First-principles data

formula	space group	theory	remark	result
Pd₅CuSn₂	#55	r²SCAN	metallic, and in good metals electrons carry most of the heat	bulk over shear modulus 3.35; longitudinal sound speed 4.50 km/s; transverse sound speed 2.08 km/s; mean sound speed 2.34 km/s; Debye temperature 278 K; minimum lattice thermal conductivity 0.77 W/(m K)
Nb₄Pt	#12	r²SCAN	-	interband ε2 (3 eV) 20; interband ε2 (5 eV) 13